LDA gives the (311) surface of In (Fm-3m) (10.1 Å film) a work function Φ of 4.13 eV. Measurements on In (tetragonal, I4/mmm) find a work function of 4.12 eV.
BLYP predicts that the (001) surface plane of Ru₂Al₃ (I4/mmm) (21.4 Å thick film) has a work function Φ of 2.69 eV.
r2SCAN+SOC gives the (10-10) surface plane of Zr₃C₂N (P6₃22) (14.6 Å thick film) a work function Φ of 3.36 eV.
optB88-vdW gives the (11-20) surface of NbSiC2 (R3m) (8.0 Å film) a work function Φ of 4.33 eV.
GGA-PBE gives the (111) surface plane of Cu3Au-type MnNi₃ (8.2 Å thick film) a work function Φ of 4.76 eV.
GGA-PBEsol predicts that the (001) surface of TiSiGe (P2/c) (4.2 Å film) has a work function Φ of 3.86 eV.
r²SCAN gives a 2D sheet of TaS₂ a work function Φ of 6.03 eV.
PBE+D3(BJ) gives a 2D sheet of HfSTe (P6₃mc) (2 layers thick) a work function Φ of 5.25 eV.
LDA predicts that the (001) surface plane of SrSi₂ (P4₁32) (4.9 Å thick film) has a work function Φ of 3.15 eV.
LDA predicts that the (110) surface of β1-NiZn (P4/mmm) (5.7 Å film) has a work function Φ of 4.34 eV.
GGA-PBEsol predicts that the (001) surface plane of rock-salt InN (7.0 Å thick film) has a work function Φ of 4.33 eV.
GGA-PBEsol gives the (100) surface plane of NiZnAs₂Te₂ (Pmn2₁) (6.5 Å thick film) a work function Φ of 4.51 eV.